Simulation summary

According to r2SCAN, La2Ni4In5 (space group Fmmm) has an electrons per atom (filled shells, In 5s) of 1.1, a band centre from the Fermi level (filled shells, In 5s) of -5.86 eV, an electrons per atom (filled shells, In 5p) of 2.2 and a band centre from the Fermi level (filled shells, In 5p) of -2.88 eV.